Computed values

Calculations on alpha-Ti ((0001) biaxial strain, ε = +0.8%) with PET-MAD-S 1.6 (machine-learned potential) (remark: without LO-TO splitting) yield a highest optical phonon frequency at Γ of 193 1/cm.

With PBEsol, we obtain for K2SnF4 in I4/mmm a density of 3.115 g cm⁻³, an average nearest-neighbor distance ⟨dNN⟩ of 2.363 Å, an a-axis lattice constant of 4.654 Å, a unit cell dimension c of 13.43 Å and a ⟨d⟩ from the Sn site to its 6 NNs of 2.322 Å.

With PET-OMat-S (machine-learned potential), we obtain for CeLaCo2Si2 in P4mm a ΔEf of -0.66 eV per atom.

Calculations on ScHfMo2Ga2 in Amm2 (uniaxial strain ε = -3% along [010]) with PBE yield a calculated band gap Eg of 0.00 eV.